DFT-PBEsol run on Ca₂OsH₆ (space group Fm-3m) finished: average volume per atom = 10.1 Å³/atom
DFT-r2SCAN run on (010)-oriented Ga₂AlN₃ surface (space group Imm2), d_slab = 4.8 Å (remark: doubtful: it includes the strain energy of another functional's geometry) finished: surface formation energy = 2.22 J/m^2
DFT (LDA) run on Cd₂Zn₈TeS₅Se₄ (space group Pm) finished: average volume per atom = 21.7 Å³/atom
DFT (LDA) run on zinc-blende GaN (space group F-43m), neutral hydrogen at an interstitial site (Hᵢ), 32-atom cell, Ga-rich growth conditions (remark: doubtful: it includes the strain energy of another functional's geometry) finished: E_f = 2.61 eV